a mean-field microkinetic model on optB88-vdW//rev-vdW-DF2 (worse than guessing on published processes) run on thermal ALD of W on W(110) using W(CH₃)₆ and O₃, doses: 10 Pa for 2 s then 100 Pa for 10 s, with 5 s purges (remark: this model missed its lab check; the growth of metal is probably false, as such processes give oxides; the model has no sink for the precursor's carbon, so any that stays limits growth; no sign that the precursor is stable; saturation is unsure, as dense layers rebuild the surface) finished: highest temperature of the ALD window (scanned from 50 to 400 °C) = 400 °C